First-principles data

- Ti2Ni2Sn in No. 127: DFT-r2SCAN dNN(Ni–Ni) 2.44 Å, first-neighbor distance r(Ti–Ni) 2.55 Å, first-neighbor distance r(Ni–Sn) 2.70 Å
- PbFe3(P2O7)2 in P21/c: r2SCAN+U first-neighbor distance r(P–O) 1.51 Å, first-neighbor distance r(Fe–O) 2.08 Å, first-neighbor distance r(Pb–O) 2.61 Å
- TiAl14 in No. 136: DFT-r2SCAN dNN(Al–Al) 2.61 Å, first-neighbor distance r(Ti–Al) 2.68 Å
- Na2S2O8 in No. 2: DFT-r2SCAN first-neighbor distance r(S–O) 1.45 Å, dNN(O–O) 1.48 Å, first-neighbor distance r(Na–O) 2.35 Å
- Tb2CrN4 in P21/m: DFT-r2SCAN first-neighbor distance r(Cr–N) 1.70 Å, first-neighbor distance r(Tb–N) 2.35 Å
- HgNpSnI6 in P312: r2SCAN+rVV10 first-neighbor distance r(Np–I) 3.02 Å, first-neighbor distance r(Sn–I) 3.15 Å, first-neighbor distance r(Hg–I) 3.48 Å
- NaCaMnBr5 in No. 15: r2SCAN+U+rVV10 first-neighbor distance r(Mn–Br) 2.50 Å, first-neighbor distance r(Ca–Br) 2.83 Å, first-neighbor distance r(Na–Br) 2.98 Å
- Sr2ZnNi2(PO4)4 in No. 1: r2SCAN+U first-neighbor distance r(P–O) 1.50 Å, first-neighbor distance r(Ni–O) 1.90 Å, first-neighbor distance r(Zn–O) 1.90 Å, first-neighbor distance r(Sr–O) 2.52 Å